Y<sub>2</sub>O<sub>2</sub>S in P6<sub>3</sub>/mmc, No. 194, temperature: 300; DFT-r2SCAN; lattice thermal conductivity in its best direction at 300 K by the Boltzmann equation in r2SCAN: 15.08 W/(m K); mean lattice thermal conductivity with one isotope of each element at 300 K by the Boltzmann equation in r2SCAN: 13.02 W/(m K); share of the heat-carrying phonons' scattering that is by four-phonon collisions at 300 K by the Boltzmann equation in r2SCAN: 3 %; free path beyond which half of the heat is carried at 300 K by the Boltzmann equation in r2SCAN: 35.3 nm
Ho<sub>6</sub>BiSbO<sub>6</sub> in Cm, No. 8, temperature: 300; DFT-r2SCAN; lattice thermal conductivity in its best direction at 300 K by the Boltzmann equation in r2SCAN: 2.16 W/(m K); mean lattice thermal conductivity with one isotope of each element at 300 K by the Boltzmann equation in r2SCAN: 1.70 W/(m K); share of the heat-carrying phonons' scattering that is by four-phonon collisions at 300 K by the Boltzmann equation in r2SCAN: 18 %; free path beyond which half of the heat is carried at 300 K by the Boltzmann equation in r2SCAN: 19.3 nm; lattice thermal conductivity along a at 300 K by the Boltzmann equation in r2SCAN: 1.59 W/(m K); lattice thermal conductivity along b at 300 K by the Boltzmann equation in r2SCAN: 2.16 W/(m K)
LN-type ZnTiO<sub>3</sub>, temperature: 300; DFT-r2SCAN; lattice thermal conductivity in its best direction at 300 K by the Boltzmann equation in r2SCAN: 5.71 W/(m K); mean lattice thermal conductivity with one isotope of each element at 300 K by the Boltzmann equation in r2SCAN: 5.29 W/(m K); share of the heat-carrying phonons' scattering that is by four-phonon collisions at 300 K by the Boltzmann equation in r2SCAN: 11 %; free path beyond which half of the heat is carried at 300 K by the Boltzmann equation in r2SCAN: 33.3 nm; lattice thermal conductivity along a at 300 K by the Boltzmann equation in r2SCAN: 5.02 W/(m K); lattice thermal conductivity along b at 300 K by the Boltzmann equation in r2SCAN: 5.02 W/(m K)
orthorhombic perovskite ErRhO<sub>3</sub>, temperature: 300; DFT-r2SCAN; lattice thermal conductivity in its best direction at 300 K by the Boltzmann equation in r2SCAN: 3.39 W/(m K); mean lattice thermal conductivity with one isotope of each element at 300 K by the Boltzmann equation in r2SCAN: 3.11 W/(m K); share of the heat-carrying phonons' scattering that is by four-phonon collisions at 300 K by the Boltzmann equation in r2SCAN: 28 %; free path beyond which half of the heat is carried at 300 K by the Boltzmann equation in r2SCAN: 5.5 nm
erbium gallium sulfide Er<sub>3</sub>GaS<sub>6</sub> in Cmc2<sub>1</sub>, No. 36, temperature: 300; DFT-r2SCAN; lattice thermal conductivity in its best direction at 300 K by the Boltzmann equation in r2SCAN: 3.54 W/(m K); mean lattice thermal conductivity with one isotope of each element at 300 K by the Boltzmann equation in r2SCAN: 3.20 W/(m K); share of the heat-carrying phonons' scattering that is by four-phonon collisions at 300 K by the Boltzmann equation in r2SCAN: 5 %; free path beyond which half of the heat is carried at 300 K by the Boltzmann equation in r2SCAN: 65.3 nm
TiSiO<sub>4</sub> in Cmmm, No. 65, temperature: 300, grain: 20; DFT-r2SCAN; lattice thermal conductivity in its best direction at 300 K by the Boltzmann equation in r2SCAN: 36.40 W/(m K); mean lattice thermal conductivity with one isotope of each element at 300 K by the Boltzmann equation in r2SCAN: 25.34 W/(m K); share of the heat-carrying phonons' scattering that is by four-phonon collisions at 300 K by the Boltzmann equation in r2SCAN: 6 %; free path beyond which half of the heat is carried at 300 K by the Boltzmann equation in r2SCAN: 30.3 nm